Computed values

Task: estimate the DFT (LDA) result for K3NaAu2As2 in Pm (remark: doubtful: it includes the strain energy of another functional's geometry).
Answer: heat of formation -0.48 eV atom⁻¹

Task: estimate the DFT (r2SCAN) result for TcOF4 in C2/c (remark: doubtful: it includes the strain energy of another functional's geometry).
Answer: heat of formation -2.07 eV atom⁻¹

Q: What does DFT (r2SCAN) give for Ca3CdZn2N2As2 in Pm?
A: The heat of formation is -0.78 eV atom⁻¹.

Task: estimate the BEEF-vdW result for Hf3TaC2N2 in R-3m (remark: doubtful: it includes the strain energy of another functional's geometry).
Answer: heat of formation -1.29 eV atom⁻¹

Q: What does hybrid DFT (HSE06) give for TiVMn2S8 in P1 (remark: doubtful: it includes the strain energy of another functional's geometry)?
A: The heat of formation is -0.89 eV atom⁻¹.

Q: What does r2SCAN+SOC give for BaAgGa2 in Cmcm?
A: The heat of formation is -0.37 eV atom⁻¹.

Task: estimate the r2SCAN-L result for ordered Be3Cd0.5Hg0.5Te4 in F-43m (remark: doubtful: it includes the strain energy of another functional's geometry).
Answer: heat of formation -0.35 eV atom⁻¹

Task: estimate the WC result for Nb3TaCo4 in P4/mmm (remark: doubtful: it includes the strain energy of another functional's geometry).
Answer: heat of formation -0.06 eV atom⁻¹